Calculated properties

## Al5Se8 (space group F-43m), (001) surface, 15.6 Å film
PBEsol+D3 results
remark: doubtful: it includes the strain energy of another functional's geometry
surface energy γ: 0.35 J m-2

## SrYPb6 (space group Fm-3m, cubic)
SCAN results
electronic density of states near the Fermi level (within about 0.4 eV): 0.471 states/eV per atom